Zr2GaN [R-3m]
functional: MS1
cell volume per atom: 16.0 A^3/atom

Hf2Ti3Nb3C4 [P3m1], v_Ti^× center (site 1 of 3), supercell size: 48 atoms
functional: HSE
average DOS within approximately ±0.4 eV of the Fermi level: 0.453 states/eV per atom